{"compound": "Hf₃Te₄S₂", "space_group": "P3m1, trigonal", "method": "r2SCAN+rVV10", "bulk modulus [GPa]": 31}
{"compound": "Al₃Au₂NiZrSc₂", "space_group": "Amm2, orthorhombic", "method": "r²SCAN", "nearest neighbours (Ni–Al) [Å]": 2.51, "nearest neighbours (Au–Al) [Å]": 2.68, "nearest neighbours (Zr–Ni) [Å]": 2.71, "nearest neighbours (Sc–Ni) [Å]": 2.74}